Simulation summary

Calculations on the reaction InCp → In* + C5H5* (InCp = (cyclopentadienyl)indium) on amorphous Al2O3 with 7.2 OH/nm² (surface cell area 1.11 nm²) with ωB97M-V//r²SCAN+rVV10 (remark: not checked against measurements; one patch of a glass that a learned potential made; other bonds change too; the slab has a lower form) yield an adsorbed-product state energy with respect to the isolated reactants of -0.11 eV.

With harmonic transition-state theory on rev-vdW-DF2, we obtain for the surface step PO(ads) → O(ads) + P(ads) on C54-phase TiSi2(111) with Si termination (remark: this method missed its lab check on barriers) a decadic logarithm of the forward rate coefficient in s⁻¹ at 200 °C of 11.3, a decadic logarithm of the forward rate coefficient in s⁻¹ at 300 °C of 11.6, a decadic logarithm of the forward rate coefficient in s⁻¹ at 400 °C of 11.8 and a log10 of the reverse rate coefficient in s⁻¹ per surface site at 300 °C, for unit coverages of the reacting species of 3.1.

Calculations on vanadium incorporated on the Hf sublattice in monoclinic HfO2 (P21/c) (spin state with total moment 1 μB for defect charge 0 and 2 μB for defect charge -1) with DD-r²SCAN (remark: such barriers missed their lab check, and real ones can be far lower) yield an activation barrier for capture of an electron at charge 0, Marcus model of 1.62 eV.

With DFT-PBEsol, we obtain for Zn-Zr co-doped wurtzite GaN with 8.33% Zn and 8.33% Zr on the cation sites (zero stress, one Ga40Zn4Zr4N48 special quasirandom structure (SQS)) (remark: not checked against measurements) a thickness-mode electromechanical coupling coefficient kt² of 3.5 %.

Calculations on a Ga atom (bonded to 5 O at 1.87 to 2.11 Å) in non-crystalline Ga2O3 (pristine, quenched model 1) with HSE06 on r²SCAN geometries (remark: such values missed their lab check; a learned potential made the glass) yield a C_Q(⁷¹Ga) of -15.4 MHz.

Calculations on the point defect Sb_Ga in InGaZnO4 (P2/m) (Ga and Zn ordered in rows, charge +2, atom: O with 1 Ga at 1.95 Å, 1 Sb at 2.05 Å and 2 Zn at 2.10 Å, 2.1 Å from the defect) with DFT-r2SCAN yield a net Bader charge on O in the ground state of -1.29 e and a defect-induced change in the Bader charge on oxygen of 0.01 e.

Calculations on the CH3CH(CH2)CH3 detachment step on Al–Ir-terminated IrAl(110) (AlCp(CH3CH(CH2)CH3)2* → AlCp(CH3CH(CH2)CH3)* + CH3CH(CH2)CH3*) with harmonic transition-state theory on optB88-vdW//rev-vdW-DF2 (remark: the same calculation in rev-vdW-DF2 missed its lab check on barriers) yield a decadic logarithm of the forward rate coefficient in s⁻¹ at 200 °C of 8.0, a decadic logarithm of the forward rate coefficient in s⁻¹ at 300 °C of 8.9, a decadic logarithm of the forward rate coefficient in s⁻¹ at 400 °C of 9.6, a log10 of the reverse rate coefficient in s⁻¹ per surface site at 300 °C, for unit coverages of the reacting species of 4.8 and a log10 of the reaction probability per gas-surface collision at 300 °C of 0.0.

Calculations on gaseous Sr(C5Me5)2 (name: bis(pentamethylcyclopentadienyl)strontium) with ωB97M-V without VV10//ωB97X-D3(BJ) yield a magnitude of the dipole moment of 2.24 D.

With LAK on r²SCAN geometries, we obtain for a Ga atom (bonded to 4 O; 3.79 Å from the defect) at interstitial H (charge -1; as H on metal; nearest metals Zn at 1.7 Å, Zn at 1.8 Å, Zn at 2.4 Å, Zn at 2.6 Å and Zn at 2.6 Å) in amorphous mixed oxide of indium, gallium and zinc in the atomic proportions 1:1:4 (remark: such values missed their lab check; a learned potential made the glass; usually not the lowest form at this charge) a C_Q(⁷¹Ga) of 11.6 MHz.

Calculations on As on Si's site in 3C-SiC (F-43m) (charge +1, no free-carrier scattering, 1e20 defects/cm³) with r²SCAN + T-matrix and Boltzmann transport (remark: this method missed its lab check on dopants that give free carriers; the defect's scattering is probably a little low; may not be converged in the phonon mesh) yield a κL at 200 K of 397 W/m·K, a κL at 400 K of 204 W/m·K and a κL at 600 K of 141 W/m·K.

Calculations on wurtzite Zn0.67Mg0.33O with Ga on 12.5% of the cation sites and compensating vacancies on 6.25% of the cation sites (stress-free, one quasi-random Zn23Mg16Ga6O48 cell) with r²SCAN+rVV10 yield an effective coordination number around O of 3.7 and a d_mean(O), bond length of 1.945 Å.

With transition-state theory on optB88-vdW//r²SCAN+rVV10, we obtain for the reaction Ge2H6 → GeH2(GeH3)* + H* (opening one of the surface's Si-Si bonds) on H-terminated Si(100)-(2×1), one H per surface dimer atom (10 Pa gas pressure, 1.18 nm² cell) (remark: r2SCAN+rVV10 missed its lab check on sticking probabilities) a common logarithm of the net per-site reaction rate in s⁻¹ at 150 °C, competition from other reactions ignored of -19.3, a common logarithm of the net per-site reaction rate in s⁻¹ at 250 °C, competition from other reactions ignored of -15.4, a common logarithm of the net per-site reaction rate in s⁻¹ at 350 °C, competition from other reactions ignored of -12.8 and a common logarithm of the net per-site reaction rate in s⁻¹ at 450 °C, competition from other reactions ignored of -10.8.

Calculations on the gas-phase dissociation CHCl=CHCl → CHClCH + Cl (parent molecule: (Z)-1,2-dichloroethylene) with r²SCAN-D4//ωB97X-D3(BJ) (remark: not checked against measurements) yield a D_0 of 3.90 eV.

With rev-vdW-DF2, we obtain for Mo(C6H6)2 on clean Ru(0001) (undissociated, 0.99 molecules/nm²) (remark: partly dissociated, with a bond stretched by over 18%; at best metastable, as a reacted form is lower in r2SCAN+rVV10) a shortest Mo(adsorbate)-Ru(surface) bond length of 2.41 Å.

Calculations on an interstitial S atom beneath the CoSi2(111) surface with Si termination (areal sulfur concentration 2.0 nm⁻², lowest-energy configuration with the atom 2.58–5.16 Å below the surface) with rev-vdW-DF2 (remark: metastable, as a structure with a displaced host atom lies over 1 eV lower) yield a maximum atomic displacement d_max in the host of 0.78 Å and an energy cost of distorting the host lattice of 3.06 eV.

Calculations on an O atom (bonded to 2 In and 1 Ga; 3.15 Å from the defect) at interstitial H (charge -1; as H on metal; nearest metals Ga at 1.6 Å, Zn at 2.4 Å, In at 2.7 Å, In at 3.3 Å and In at 3.3 Å) in amorphous In-Ga-Zn oxide (In:Ga:Zn = 2:1:1) with DFT-r2SCAN (remark: such values missed their lab check; a learned potential made the glass; usually not the lowest form at this charge) yield a ¹⁷O NMR quadrupolar coupling parameter C_Q of 5.24 MHz and an electric field gradient asymmetry parameter of 0.26.

Calculations on SiH4 adsorbed at the bare TiN(111) surface terminated by Ti atoms (coverage 1.08 per nm², reacted: split into SiH2 (on Ti) and 2 × H (on Ti), 2 Si-H bonds opened) with r²SCAN+rVV10 (remark: the slab's magnetism is unchecked; the slab's magnetism is probably much exaggerated) yield a shortest Si(adsorbate)-Ti(surface) bond length of 2.45 Å and a shortest H(adsorbate)-Ti(surface) bond length of 1.86 Å.

Calculations on the elementary step CH3CH2C(O)CHCHCCH* + O* → CH3CHC(O)CHCHCCH* + OH* on Mo(110) with optB88-vdW//rev-vdW-DF2 (remark: the same calculation in rev-vdW-DF2 missed its lab check; the barrier may be too low, as DFT didn't follow the whole path) yield an activation barrier with respect to the separately adsorbed reactants of 1.63 eV.

With optB88-vdW//rev-vdW-DF2, we obtain for the reaction CH2NH2* → CH2NH* + H* on Si-terminated ZrSi2(021) (axes c < a < b) (remark: the same calculation in rev-vdW-DF2 missed its lab check) a reaction barrier measured from the adsorbed reactant of 1.32 eV.

Calculations on the gas-phase abstraction Rh(C2H4)2(acac) + H → Rh(CH3C(O)CHC(CH2)O)(C2H4)2 + H2 (acac: acetylacetonate) with PBE0-D3(BJ)//ωB97X-D3(BJ) (remark: the same calculation in ωB97M-V missed its lab check on transition metals' reaction enthalpies) yield an enthalpy change of the reaction at 298 K of -35.7 kJ/mol.

Calculations on a vacancy of O next to a vacancy of O in HfZrO4 (Pc) (polar orthorhombic phase, Hf and Zr in alternate (001) planes, charge -1, spin 1/2, on the O site with 2 Hf and 2 Zr at a mean 2.19 Å and the O site with 2 Hf and 2 Zr at a mean 2.19 Å, about C1 symmetry, nucleus: Zr with 6 O at 2.07 to 2.24 Å, 3.4 Å from the atom with the most spin) with DFT-HSE06 (remark: hardly checked against measurements for such a metal; this charge is never the stable one; the orbital term is left out, and may be large; the isotropic part lacks core polarization) yield a ⁹¹Zr dipolar hyperfine term T (A∥ = a_iso + 2T) of -2.33 MHz.

With RPBE, we obtain for pseudomorphic Ni/Rh(111) (remark: the same calculation in r2SCAN+rVV10 missed its lab check on wetting) a differential formation energy per atom of monolayer 1, unstrained bulk metal reference (wetting if negative) of 0.11 eV, a ΔEf (ML 2) per atom vs. unstrained bulk metal of 0.09 eV, a ΔEf (ML 3) per atom vs. unstrained bulk metal of 0.15 eV, a γ(1 ML/substrate) − γ(bare substrate), with μ_metal = E_bulk of 0.27 J m-2, a binding energy per atom of the first monolayer relative to free atoms (positive = bound) of 4.03 eV and an energy change per atom on swapping the first monolayer with the substrate's outermost layer of -0.05 eV.

Calculations on the B_Si-Si_N complex in beta-Si3N4 (charge +2, on the N site with 3 Si at 1.73 Å, atom: N with 1 B at 1.44 Å and 2 Si at 1.77 Å, 1.4 Å from the defect) with PBEsol ΔSCF on r²SCAN geometries (remark: such values missed their lab check) yield a N 1s core-level shift relative to the same site in the perfect crystal of 1.36 eV and a N 1s XPS chemical shift vs. the mean of all nitrogen sites in the defect-free crystal of 1.45 eV.

With scalar-relativistic Hartree-Fock, we obtain for an isolated pair of neutral B and La atoms (lowest electronic state found, relative to the separate atoms) (remark: not checked against measurements) an interaction energy ΔE_int at 1 Å of 60.54 eV, an interaction energy ΔE_int at 1.1 Å of 38.93 eV, an interaction energy ΔE_int at 1.2 Å of 24.81 eV, an interaction energy ΔE_int at 1.3 Å of 15.83 eV, an interaction energy ΔE_int at 1.4 Å of 10.17 eV and an interaction energy ΔE_int at 1.5 Å of 6.549 eV.

With PBEsol + defect scattering theory, we obtain for the point defect O_i in MoSi2 (I4/mmm) (remark: not checked against measurements; only the initial slope, as a whole at.% may add far less) a direction-averaged residual resistivity per atomic percent in the dilute limit of 42.0 μΩ cm per at.%.

With HSE06-D3(BJ)//r²SCAN+rVV10, we obtain for the reaction Ti(CH3)3* + F* + CH4(g) → Ti(CH3)4* + HF(g) at a top Ti atom (originally bonded to 4 O and 2 F) on fluorinated anatase TiO2(101) carrying 10.3 F/nm² (1.16 nm² supercell) (remark: not checked against measurements; a state may be metastable) a ΔE of ligand uptake of 2.40 eV.

Calculations on the gas-phase ion-pair formation e⁻ + SiCl(NH2) → SiCl⁺ + NH2⁻ + e⁻ with PBE0-D3(BJ)//ωB97X-D3(BJ) (remark: not checked against measurements) yield a thermodynamic energy threshold E_thr at 0 K of 11.28 eV.

With DFT-PBEsol, we obtain for Co (P63/mmc) a unit cell dimension a of 2.457 Å and a c of 3.969 Å.

Calculations on the anatase polymorph of TiO2 with 1 O-site vacancy and substitution of 2 Ti by Ga per 12 formula units (most stable configuration found, cell and ions fully relaxed, C2/m symmetry) with r²SCAN+rVV10 (remark: not checked against measurements) yield an effective number of nearest neighbors around Ga of 4.8, a maximum Ga displacement from the ideal position of 0.26 Å and a maximum O displacement from the ideal position of 1.21 Å.

Calculations on the initial uptake of (diisopropylamino)silane after the inhibitor butanethiol (100 Pa; a full layer wherever it stays) on bare copper(111) versus amorphous SiO2, OH coverage 4.1 nm⁻² (precursor pressure at the surface 10 Pa) with transition-state theory on r²SCAN+rVV10 (no better than guessing on published processes) (remark: this method missed its lab check on sticking probabilities; first steps on ideal surfaces, not a film's selectivity; one patch of a glass that a learned potential made; the reference surface relaxed to a lower form; the slab has a lower form; this approach missed its lab check on selectivity; uptake on Cu(111) is rough) yield a log10 of the Cu(111)/SiO2 uptake rate ratio at 150 °C of -44.7 and a log10 of the Cu(111)/SiO2 uptake rate ratio at 250 °C of -36.8.

With DFT-HSE06, we obtain for the point defect As_i in h-BN (chemical potentials referenced to the elemental phases) (remark: a lower state may be missing; not checked against measurements) a ΔHf (EF = E_VBM + Eg/2) of 6.22 eV, a ground-state defect charge for EF − EV = Eg/2 of 0.00 e, an E_f(q = +3, EF = E_VBM) of 3.09 eV, an E_f(q = +2, EF = E_VBM) of 3.26 eV, an E_f(q = +1, EF = E_VBM) of 4.01 eV and an E_f(q = 0, EF = E_VBM) of 6.22 eV.

Calculations on the point defect Ti_W in α-W with RPBE (remark: the same calculation in PBEsol missed its lab check) yield a diagonal component of the isotropic elastic dipole tensor, P11 = P22 = P33 (positive for lattice expansion) of -0.8 eV.